DFT results

At the ωB97M-V/C-PCM//B3LYP-D4 level, the aqueous cleavage of the In-O bond of In(OH)2(H2O)-OIn(OH)2(H2O) (a cluster model of In2O3) by acetic acid (3 further explicit waters, etchant at 1 mol/L, a path on which the metal first binds the new group) (remark: this method missed its lab check; includes the metal's uptake of water; the metal may hold too few waters; forms with a further bridge, which can be much lower, were left out) shows a Gibbs energy of the product complex relative to the separated reactants (25 °C) of -84.1 kJ/mol. According to LC-ωPBE-D3(BJ)/SMD//B3LYP-D4, the cleavage of the Sc–O bond by aqueous OH⁻ in the Sc(OH)2(H2O)-OSc(OH)2(H2O) cluster model of Sc2O3 (hydrolysis in 1 M etchant with 3 extra explicit solvent waters) (remark: this method missed its lab check; includes the metal's uptake of water; the metal may hold too few waters; forms with a further bridge, which can be much lower, were left out) has a Gibbs energy of the product complex relative to the separated reactants (25 °C) of -51.9 kJ/mol. At the r²SCAN-D4/SMD//B3LYP-D4 level, H3O⁺-assisted cleavage of the Si–O bond by H3PO4 in water for the Si(OH)F2-OSiH3 cluster model of SiO2 (microsolvated by 3 additional H2O, c(preassociated etchant) = 1 mol/L, associative path) (remark: this method missed its lab check) shows a Gibbs energy of the product complex relative to the separated reactants (25 °C) of 42.3 kJ/mol. According to ωB97M-V/SMD//B3LYP-D4, NH2O⁻-induced Si–Si cleavage of SiHF2-SiH3 in water (cluster model for Si) (plus 3 explicit H2O, etchant conc. 1 M, proceeding associatively) (remark: this method missed its lab check) has a Gibbs energy of the product complex relative to the separated reactants (25 °C) of -171.7 kJ/mol. At the r²SCAN-D4/SMD//B3LYP-D4 level, the aqueous-phase reaction of F⁻ with SiH(SiH3)2-SiH3 (Si cluster model) that breaks the Si-Si bond (plus 4 explicit H2O, etchant conc. 1 M, proceeding associatively) (remark: this method missed its lab check) shows a Gibbs energy of the product complex relative to the separated reactants (25 °C) of -5.8 kJ/mol. According to LC-ωPBE-D3(BJ)/SMD//B3LYP-D4, the aqueous cleavage of the Si-N bond of Si(NH2)2(OH)-NHSiH3 (a cluster model of silicon nitride) by H3PO4 (1 further explicit water, etchant at 1 mol/L, associative path) (remark: this method missed its lab check) has a Gibbs energy of the product complex relative to the separated reactants (25 °C) of -64.8 kJ/mol.